| Crystal | Space group | Functional | Remark | Alloy formation enthalpy from the P4/mmm parent compounds Ti4MoRh3 and Ti4WRh3 [meV atom⁻¹] |
|---|---|---|---|---|
| Mo1 Rh6 Ti8 W1 | I4/mmm | TM | doubtful: it includes the strain energy of another functional's geometry | 0.764 |